Computed values

LAK gives a neutral nitrogen vacancy defect in ordered Zr$_{0.5}$Ti$_{0.5}$N in R-3m, rhombohedral (supercell size: 28 atoms) a DOS within ~0.4 eV of E$_F$ of 0.399 states/eV per atom.
optB88-vdW predicts that rutile-type O$_2$Ru has a DOS within ~0.4 eV of E$_F$ of 0.637 states/eV per atom.